Calculated properties

(2×1) Si(100) with Cl on every dimer atom, one each, etch step (*Si)2(*SiCl)Si• + F2(g) → (*Si)2(*SiCl)SiF + F(g) (the dangling bond taking F from F2), 1.18 nm² surface cell; RPBE//r2SCAN+rVV10 (remark: r2SCAN+rVV10 missed its lab check on barriers; its electronic state is in doubt; no saddle was found; other bonds change too; semilocal DFT tends to lower or remove radicals' barriers); overall barrier including desorption (largest rise from any state to a later one): 3.14 eV